- NbPtSe4 [P2/m]: DFT (LDA) (remark: doubtful: it includes the strain energy of another functional's geometry) enthalpy of formation -0.5 eV/atom